Computed values

According to r2SCAN, SrAcGaO4 in I4mm, No. 107 (fixed SrAcAlO4 cell) has a mean distance to the nearest neighbour of 2.139 Å and a mean distance from the Ga site to its 5 nearest neighbours of 1.918 Å.
At the HSE06 level, CaMgSbH in P4/nmm (on the lattice of CaMgBiH) shows a mean distance to the nearest neighbour of 2.654 Å and a mean distance from the Sb site to its 4 nearest neighbours of 2.869 Å.
At the r2SCAN level, CrSnO4 in P2_13, No. 198 (fixed WSnO4 cell) shows a mean distance to the nearest neighbour of 1.729 Å and a mean distance from the Cr site to its 4 nearest neighbours of 1.647 Å.
At the r2SCAN level, Ag2B in Pnnm (on the lattice of Pt2B) shows a mean distance to the nearest neighbour of 2.152 Å and a mean distance from the Ag site to its 3 nearest neighbours of 2.167 Å.
According to r2SCAN, LiZrIrPb in F-43m, No. 216 (fixed LiZrIrSn cell) has a mean distance to the nearest neighbour of 2.796 Å and a mean distance from the Pb site to its 8 nearest neighbours of 2.796 Å.
According to r2SCAN, In5AsSb4 in I-4m2, No. 119 (fixed Ga5AsSb4 cell) has a mean distance to the nearest neighbour of 2.605 Å and a mean distance from the In site to its 4 nearest neighbours of 2.618 Å.
At the r2SCAN level, In2GaPAs2 in P3m1, No. 156 (fixed In2GaPSb2 cell) shows a mean distance to the nearest neighbour of 2.643 Å and a mean distance from the As site to its 4 nearest neighbours of 2.689 Å.
At the r2SCAN level, α-silver aluminate (uniaxial [1-100] strain of -2.25%, laterally clamped) shows a mean distance to the nearest neighbour of 1.942 Å, a shortest distance from O to its first shell of neighbours of 1.888 Å and a longest distance from O to its first shell of neighbours of 2.104 Å.
According to r2SCAN, HfTi2Cu3 in P-3m1, No. 164 (fixed HfTi2Zn3 cell) has a mean distance to the nearest neighbour of 2.724 Å and a mean distance from the Cu site to its first shell of neighbours of 2.890 Å.
According to PBEsol, CsSnGaF6 in P1, No. 1 (uniaxial [001] strain of -3.6%, laterally clamped) (remark: doubtful) has a mean distance to the nearest neighbour of 2.052 Å and a shortest distance from F to its first shell of neighbours of 1.845 Å.
At the r2SCAN level, InSb (indium antimonide) in Cmcm, No. 63 (ε_biax = +3.6% in the (010) plane, all other strains zero) shows a mean distance to the nearest neighbour of 2.981 Å, a shortest distance from Sb to its first shell of neighbours of 2.862 Å and a longest distance from Sb to its first shell of neighbours of 4.331 Å.
According to r²SCAN+D3(BJ), Hf2SnS4TeSe in Cm, No. 8 ([100]–[010] shear strain: +3.38%) has a mean distance to the nearest neighbour of 2.568 Å, a shortest distance from Te to its first shell of neighbours of 2.883 Å and a longest distance from Te to its first shell of neighbours of 2.985 Å.
According to r2SCAN, L10 VIr ([110]–[001] shear strain: +5.4%) has a mean distance to the nearest neighbour of 2.585 Å, a shortest distance from Ir to its first shell of neighbours of 2.585 Å and a longest distance from Ir to its first shell of neighbours of 2.738 Å.
According to PBEsol, Rb2TaNbO6 in R3m, No. 160 (fixed K2TaNbO6 cell) has a mean distance to the nearest neighbour of 2.114 Å and a mean distance from the Rb site to its 12 nearest neighbours of 2.824 Å.
At the r2SCAN level, CsTl2InBr4 in P2/m, No. 10 (fixed RbTl2InBr4 cell) shows a mean distance to the nearest neighbour of 3.314 Å and a mean distance from the Cs site to its 6 nearest neighbours of 3.467 Å.
According to r2SCAN, HfZr2Ru3 in P4/mmm, No. 123 (uniaxial [001] strain of -4.5%, laterally clamped) has a mean distance to the nearest neighbour of 2.770 Å, a shortest distance from Hf to its first shell of neighbours of 2.765 Å and a longest distance from Hf to its first shell of neighbours of 2.765 Å.